According to PBEsol+DMFT, an ultrathin sheet of monoclinic RuTlOCl4 (C2/m) (2 layers thick) has a largest long-lived d-shell local moment in the paramagnetic state of 0.137 μB, a largest instantaneous d-shell magnetic moment of 1.598 μB and a quasiparticle mass renormalization of 1.109.
According to PBEsol+DMFT, a neutral Sr vacancy in BaSrFeO4 (Cmcm) (28-atom cell) has a largest long-lived d-shell local moment in the paramagnetic state of 3.415 μB and a largest instantaneous d-shell magnetic moment of 3.612 μB.
According to PBEsol+DMFT, Ti6VFe2Pt3N3 (C2/m) has a largest long-lived d-shell local moment in the paramagnetic state of 1.153 μB, a largest instantaneous d-shell magnetic moment of 2.118 μB and a quasiparticle mass renormalization of 1.784.
At the PBEsol+DMFT level, orthorhombic CsLiFeS2 (Cmme) shows a largest long-lived d-shell local moment in the paramagnetic state of 3.754 μB and a largest instantaneous d-shell magnetic moment of 3.790 μB.
According to PBEsol+DMFT, trigonal BaVAsO6 (P312) has a largest long-lived d-shell local moment in the paramagnetic state of 0.026 μB and a largest instantaneous d-shell magnetic moment of 1.430 μB.
According to PBEsol+DMFT, cubic Mn4Rh8Al3Si (Pm-3m) has a largest long-lived d-shell local moment in the paramagnetic state of 3.907 μB and a largest instantaneous d-shell magnetic moment of 4.020 μB.
At the PBEsol+DMFT level, Sb substituting for S (site 4 of 4) in VSn3S4Te4 (P3m1) (1 in 12) (remark: doubtful: the cells may differ in a second way, such as a distortion that only some of them made, so their differences needn't come from the stated change) shows a largest long-lived d-shell local moment in the paramagnetic state of 1.481 μB and a largest instantaneous d-shell magnetic moment of 2.294 μB.
At the PBEsol+DMFT level, Li substituting for Zn in Rh3Zn (I4/mmm) (1 in 8) shows a largest long-lived d-shell local moment in the paramagnetic state of 0.092 μB and a largest instantaneous d-shell magnetic moment of 1.253 μB.
At the PBEsol+DMFT level, hexagonal Sc6RuGa2 (P-62m) shows a largest long-lived d-shell local moment in the paramagnetic state of 0.017 μB, a largest instantaneous d-shell magnetic moment of 1.457 μB and a quasiparticle mass renormalization of 1.004.
At the PBEsol+DMFT level, γ-trititanium pentoxide (C2/c) shows a largest long-lived d-shell local moment in the paramagnetic state of 0.430 μB and a largest instantaneous d-shell magnetic moment of 1.337 μB.
According to PBEsol+DMFT, monoclinic Ti2GeO6 (C2/c) has a largest long-lived d-shell local moment in the paramagnetic state of 0.000 μB and a largest instantaneous d-shell magnetic moment of 1.199 μB.
According to PBEsol+DMFT, orthorhombic CuZnCr4S8 (F222) has a largest long-lived d-shell local moment in the paramagnetic state of 2.955 μB and a largest instantaneous d-shell magnetic moment of 3.213 μB.
At the PBEsol+DMFT level, Rh substituting for In in Ti3InN (Pm-3m) (1 in 8) shows a largest long-lived d-shell local moment in the paramagnetic state of 0.271 μB and a largest instantaneous d-shell magnetic moment of 1.615 μB.
At the PBEsol+DMFT level, rhombohedral NiAgCu2 (R-3m) shows a largest long-lived d-shell local moment in the paramagnetic state of 0.241 μB, a largest instantaneous d-shell magnetic moment of 1.012 μB and a quasiparticle mass renormalization of 1.774.
According to PBEsol+DMFT, a sheet of VTeSe4 (C2/m) (4 layers) has a largest long-lived d-shell local moment in the paramagnetic state of 1.476 μB, a largest instantaneous d-shell magnetic moment of 2.206 μB and a quasiparticle mass renormalization of 2.625.
According to PBEsol+DMFT, monoclinic Ti8Ir2Ga(110) surface (C2/m) (film thickness 4.1 Å) has a largest long-lived d-shell local moment in the paramagnetic state of 0.304 μB, a largest instantaneous d-shell magnetic moment of 1.692 μB and a quasiparticle mass renormalization of 1.246.
According to PBEsol+DMFT, the (100) surface of Ba2NiB2O6 (C2/m) (12.3 Å film) has a largest long-lived d-shell local moment in the paramagnetic state of 1.893 μB and a largest instantaneous d-shell magnetic moment of 1.921 μB.
At the PBEsol+DMFT level, orthorhombic Fe5PtPdNi3 (Amm2) shows a largest long-lived d-shell local moment in the paramagnetic state of 2.444 μB and a largest instantaneous d-shell magnetic moment of 2.703 μB.
At the PBEsol+DMFT level, tetragonal Nb5Te4(101) surface (I4/m) (film thickness 6.8 Å) shows a largest long-lived d-shell local moment in the paramagnetic state of 0.234 μB, a largest instantaneous d-shell magnetic moment of 1.804 μB and a quasiparticle mass renormalization of 1.150.
According to PBEsol+DMFT, monoclinic Ti2Pt6CuAg3 (Cm) has a largest long-lived d-shell local moment in the paramagnetic state of 0.099 μB, a largest instantaneous d-shell magnetic moment of 1.558 μB and a quasiparticle mass renormalization of 1.060.
At the PBEsol+DMFT level, hexagonal RhNi3 (P6_3/mmc) shows a largest long-lived d-shell local moment in the paramagnetic state of 0.293 μB, a largest instantaneous d-shell magnetic moment of 1.234 μB and a quasiparticle mass renormalization of 1.857.
At the PBEsol+DMFT level, K2CuNiF6 (I4/mmm) shows a largest long-lived d-shell local moment in the paramagnetic state of 1.913 μB and a largest instantaneous d-shell magnetic moment of 1.934 μB.
According to PBEsol+DMFT, a Ge-for-Mn substitution (next to 3 F and 3 S) in trigonal LiMn3S4F2 (P-3m1) (1 in every 9 substituted) has a largest long-lived d-shell local moment in the paramagnetic state of 4.648 μB and a largest instantaneous d-shell magnetic moment of 4.683 μB.
At the PBEsol+DMFT level, tetragonal Mn2Pd3 (I4/mmm) (remark: not the ground state) shows a largest long-lived d-shell local moment in the paramagnetic state of 4.034 μB and a largest instantaneous d-shell magnetic moment of 4.112 μB.